Task: estimate the PBEsol ΔSCF on r2SCAN+rVV10 geometries result for a C atom (in C3H7ClSi; bonded to 2 H and 2 C) of the adsorbed product of the step O-Si(nPr)Cl2* + H → O-Si(nPr)Cl* + HCl (earlier: Si(nPr)Cl3 binds at O-H and loses Cl as HCl) on hydroxylated α-cristobalite SiO2(101) (single silanols, 4.9 OH/nm²) (coverage 0.61 per nm²) (remark: not checked against measurements; the product may have lower forms).
Answer: core-level C 1s binding-energy shift (relative to C bonded to 2 H and 2 C in gaseous Si(nPr)Cl3) -0.68 eV

Task: estimate the DFT (r2SCAN) result for N on O's site in amorphous In-Ga-Zn oxide (In:Ga:Zn = 3:1:1) (at an O site originally bonded to Zn at 1.92 Å, In at 2.06 Å, In at 2.08 Å, Fermi level at the conduction band minimum, against ½N2 and ½O2) (remark: a learned potential made the glass; not checked against measurements, and a related check on crystals missed; one site in one model).
Answer: E^f (q = +1) 5.20 eV and E^f (q = -1) 4.11 eV

Task: estimate the RPBE//r2SCAN+rVV10 result for the etch step (*Ge)SiH2F + H2O(g) → *GeH + SiH2F(OH)(g) (H2O breaking the last Si-Ge back bond) on Ge(111), with one H on each top Ge atom (1.25 nm² cell) (remark: r2SCAN+rVV10 missed its lab check on barriers).
Answer: activation energy Ea with respect to the adsorbed reactant state 0.97 eV, ΔE‡ measured from the separated reactants 1.08 eV, transition-state energy relative to the adsorbed products 1.73 eV and effective barrier (largest energy rise from an earlier to a later state along the pathway, including desorption) 1.08 eV

Task: estimate the harmonic transition-state theory on optB88-vdW//rev-vdW-DF2 result for Al(CH3)3* dissociation to Al(CH3)2* and CH3* on Al–Co-terminated CoAl(110) with an adlayer of 14.3 Al atoms nm⁻² (0.91 nm² cell) (remark: the same calculation in rev-vdW-DF2 missed its lab check on clean surfaces' barriers; no saddle, as the path falls straight to the products; may be too fast, as any rise to the separated fragments isn't counted; DFT didn't follow the whole path).
Answer: log10 of the reactive sticking coefficient at 300 °C 0.0

Q: What does r2SCAN-D4//ωB97X-D3(BJ) give for gas-phase dissociative attachment (e + Pt(CO)3(PH3) → CO + Pt(CO)2(PH3)⁻) (remark: not checked against measurements)?
A: The minimum energy thermochemically required for the reaction at 0 K is -0.09 eV.

Q: What does ωB97X-D3(BJ) give for gaseous Rh(NMe2)2⁻ (singlet, anion of: bis(dimethylamido)rhodium) (remark: a ground state's spin is unsure)?
A: The centre-to-ligand Rh–N distance is 1.942 Å and the N-Rh-N bond angle is 180 °.

Task: estimate the optB88-vdW//r2SCAN+rVV10 result for bis(ethylcyclopentadienyl)ruthenium adsorbed on a full inhibitor layer of butylphosphonic acid (bound by BuPO3H2 + OH* → PC4H10O3* + H2O; 4.7 per nm²), less one molecule per cell, on amorphous Ta2O5 with 4.7 OH/nm² (1.27 nm² cell) (remark: not checked against measurements; one patch of a glass that a learned potential made; the reference layer relaxed to a lower form; the slab has a lower form).
Answer: non-dissociative adsorption energy (negative if bound) -1.01 eV

Task: estimate the DFT (PBEsol) result for La-substituted polar orthorhombic ZrO2 with La on 12.5% of cation sites and 3.12% of the O sites vacant to compensate it ((001) film at 0% biaxial strain, one quasi-random Zr28La4O62 cell) (remark: not checked against measurements; the polar phase is strongly distorted).
Answer: calculated band-gap energy (counting any defect levels) 3.58 eV

Task: estimate the ωB97M-V/SMD//B3LYP-D4 result for water-induced Si–Ge bond scission in aqueous SiH2(OH)-Ge(SiH3)3 (a molecular model of SiGe) (3 further explicit waters, in pure water, associative path) (remark: this method missed its lab check).
Answer: ΔE_elec of the reactant complex vs. separated reactants -36.0 kJ mol⁻¹, first-intermediate (adduct) electronic energy relative to the free reactants 0.9 kJ mol⁻¹, electronic energy of the second transition state (Si–Ge bond breaking with hydrogen transfer) with respect to the isolated reactants 17.8 kJ mol⁻¹, Eel(INT2, bond cleaved, new group on the center) − Eel(separated reactants) -17.2 kJ mol⁻¹, ΔE(TS3, H transfer) relative to isolated reactants 1.4 kJ mol⁻¹ and electronic energy of the post-reactive complex measured from the reactants at infinite separation -103.3 kJ mol⁻¹

Task: estimate the DFT (LDA) result for polar orthorhombic (Pca21) Hf0.5Zr0.5O2 with Y on 6.25% of the cation sites and compensating vacancies on 1.56% of the O sites ((111) film at +3% biaxial strain, one quasi-random Hf15Zr15Y2O63 cell) (remark: not checked against measurements).
Answer: a 5.260 Å, lattice constant b 5.078 Å and lattice constant c 5.089 Å

Task: estimate the DD-PBE0 on HSE06 geometries result for a substitutional Cl impurity at the O site (Cl_O) in monoclinic zirconia (charge +2, spin 1/2, on the O site with 3 Zr at a mean 2.09 Å, about C1 symmetry, nucleus: Zr with 6 O at 2.02 to 2.33 Å and 1 Cl at 2.45 Å, 2.33 Å from the atom with the most spin) (remark: this charge is never the stable one).
Answer: spin-up minus spin-down electron count in the atom's Voronoi cell -0.004 electrons

Task: estimate the r2SCAN with a full core hole result for an O atom (neighbours In at 2.11 Å (which has 4 O), In at 2.19 Å (6 O), In at 2.27 Å (6 O), In at 2.45 Å (5 O); 2.59 Å from the defect) at an O vacancy (charge +2; the missing O was bonded to 3 In; nearest metals In at 2.3 Å, In at 2.5 Å, In at 2.6 Å, In at 2.6 Å and Ga at 3.5 Å) in amorphous In-Ga-O with In:Ga = 3:1 (1 eV broadening, energy scale calibrated to ZnO's measured peak) (remark: such values missed their lab check; a learned potential made the glass).
Answer: O K-edge absorption onset at a cross section of 0.25 Mb 530.75 eV, O K-edge absorption centroid position in the 528–548 eV window 537.72 eV, energy position of peak 1 of 4 in the O K-edge X-ray absorption near-edge structure 533.3 eV, photon energy of O K-edge absorption peak 2 of 4 535.5 eV, hν at O K-edge XAS peak 3 of 4 537.2 eV and O K-edge XANES peak energy (peak 4 of 4) 538.9 eV

Q: What does PBEsol ΔSCF on r2SCAN+rVV10 geometries give for a surface O atom (bonded to Al, and to Si of the adsorbate; accepting an H bond from O; 0.4 Å below the adsorbate-free surface's top heavy atom) beside reacted SiMe3Cl (split into C3H9Si (on O) and Cl (with no bond to the surface)) on amorphous Al2O3 with 7.2 OH groups/nm² (coverage 0.90 per nm²) (remark: its lab check passed, but had no case like this; one small patch, and a learned potential made the glass; the surface is metastable, as it has a lower form; other products may be lower)?
A: The O 1s binding energy (referenced to the vacuum level of the adsorbate-free surface, calibrated to one measured line) is 536.08 eV and the ΔEB(O 1s) relative to the substrate line is 0.04 eV.

Task: estimate the DFT (r2SCAN) result for a Ge dangling bond (backed by two Ge and one O) with P in place of the Ge near the interface of Al2O3 on Ge(001) (0.2 Å into the Ge from interface 2, the lower (001) face of Ge against Al2O3) (remark: one site in one model; not checked against measurements).
Answer: passivation reaction energy (negative if exothermic) exchanging atoms with black P and Ge (Fermi level at mid-gap of Ge) -0.30 eV

Task: estimate the DFT (r2SCAN) result for the Ge–vacancy pair (Vac_Si–Ge_Si) in diamond cubic silicon (Fd-3m) (charge 0) (remark: such values missed their lab check; the ground state's spin is unsure; one k-point can split like atoms by about 0.3 eV; the frozen core may make Si's shifts 10 to 20% too large).
Answer: silicon 2p initial-state core-level shift (CLS) in binding energy with respect to the pristine crystal, for the one atom with the lower value among 2 inequivalent types 4.0 Å from the center of the defect -0.13 eV, mean Si 2p BE shift vs. defect-free bulk in the initial-state approximation (2 atoms 4.0 Å from the defect centre, higher-valued of 2 groups at this distance) -0.06 eV, silicon 2p initial-state core-level shift (CLS) in binding energy with respect to the pristine crystal, for the one atom with the lower value among 2 inequivalent types 4.1 Å from the center of the defect -0.13 eV, Si 2p BE(defective) − BE(pristine), initial state only, single atom, higher-valued of 2 kinds of site at 4.1 Å from the defect centre -0.05 eV, Si 2p EB(defective) − EB(pristine) in the initial-state picture for an atom 4.4 Å from the defect centre 0.21 eV and Si 2p EB(defective) − EB(pristine) in the initial-state picture for an atom 4.8 Å from the defect centre -0.05 eV

Q: What does RPBE give for the Mo adatom on bcc Mo(321) (ideal cut) (remark: not checked against measurements)?
A: The formation energy, with the bulk as the reference state is 0.55 eV.

Q: What does scalar-relativistic r2SCAN give for a pair of neutral Li and Zn atoms in vacuum (lowest electronic state found, positive if the Zn end is positive)?
A: The dipole moment μ at an interatomic distance of 0.3 Å is 0.04 D, the dipole moment μ at an interatomic distance of 0.35 Å is -0.12 D, the dipole moment μ at an interatomic distance of 0.4 Å is -0.30 D, the dipole moment μ at an interatomic distance of 0.45 Å is -0.53 D, the dipole moment μ at an interatomic distance of 0.5 Å is -0.80 D and the dipole moment μ at an interatomic distance of 0.6 Å is -3.78 D.

Task: estimate the PBEsol on r2SCAN+rVV10 geometries result for the Al(111)/w-AlN(0001)/Al(111) capacitor in short circuit (10 cation planes thick, fcc Al strained to fit the film, abrupt single-domain model) (remark: the same calculation in r2SCAN+rVV10 missed its lab check; an electrode reconstructed; includes any change in the interface's bonding).
Answer: change in the interfacial barrier EC − EF on ferroelectric switching (P away from minus toward the electrode) -0.07 eV

Q: What does LAK on r2SCAN geometries give for an In atom (bonded to 6 O at 2.08 to 2.25 Å) in amorphous In-Ga-Zn oxide (In:Ga:Zn = 1:4:1) (defect-free, quenched sample 2) (remark: such values missed their lab check, which had only other elements; a learned potential made the glass)?
A: The ¹¹⁵In nuclear quadrupole coupling constant (C_Q) is 151 MHz.

Task: estimate the ωB97M-V//ωB97X-D3(BJ) result for the gas-phase dissociative ionization e⁻ + MoO2Cl(OMe) → MoO2Cl + OCH3⁺ (rearranged) + 2 e⁻ (remark: not checked against measurements).
Answer: minimum energy thermochemically required for the reaction at 0 K 11.22 eV

Task: estimate the r2SCAN molecular dynamics result for the recoil ejection of F from the surface of initially bare TiN(100), then modified (N replaced by 3 F: 1.4 per nm²) (kick along the outward normal to the F atom, which has 1 F-Ti bond to the surface and is outermost, 0.71 nm² cell at 0 K, one trajectory after a recoil of 6.491 eV) (remark: the fragment may still share charge with the slab where its flight was stopped).
Answer: ΔE_pot(t = 6.87 fs) 1.23 eV, ΔE_pot(t = 14.75 fs) 2.64 eV, ΔE_pot(t = 22.35 fs) 3.50 eV, ΔE_pot(t = 32.77 fs) 4.17 eV and ΔE_pot(t = 44.36 fs) 4.42 eV

Task: estimate the transition-state theory on r2SCAN+rVV10 (no better than guessing on published processes) result for the initial uptake of GaCl3 after the inhibitor aniline (100 Pa; a layer with a one-molecule gap in each cell wherever it stays) on bare Mo(110) versus amorphous SiO2 with 4.1 OH per nm² (precursor at 10 Pa) (remark: this method missed its lab check on sticking probabilities; first steps on ideal surfaces, not a film's selectivity; one patch of a glass that a learned potential made; the slab has a lower form; this approach missed its lab check on selectivity; uptake on Mo(110) may be too high).
Answer: log10 of the Mo(110)/SiO2 uptake rate ratio at 150 °C 0.0, log10 of the Mo(110)/SiO2 uptake rate ratio at 250 °C 0.1 and log10 of the Mo(110)/SiO2 uptake rate ratio at 350 °C 0.4

Task: estimate the HSE06 on r2SCAN geometries result for an O atom (neighbours Ga at 1.84 Å (which has 3 O), Zn at 1.99 Å (4 O), In at 2.06 Å (6 O); 3.07 Å from the defect) at an O vacancy holding one H (charge 0; as H on metal; the missing O was bonded to 1 Ga and 2 Zn; nearest metals Ga at 1.8 Å, Zn at 1.9 Å, Zn at 2.1 Å, Zn at 2.8 Å and Zn at 3.8 Å) in a-InGaZnO4 at a low density of 5.24 g/cm³ (remark: a learned potential made the glass; it may ionize in a larger cell; this form is never the stable one in HSE06).
Answer: s-channel spin population in the atom's projector augmented-wave sphere 0.008 electrons and p component of the local spin magnetization in the PAW sphere 0.094 electrons

Q: What does B2GP-PLYP-D3(BJ)//ωB97X-D3(BJ) give for the SeOCl + O⁺ + 2e⁻ channel in the electron ionization of gas-phase SeO2Cl (remark: not checked against measurements)?
A: The minimum energy thermochemically required for the reaction at 0 K is 16.01 eV.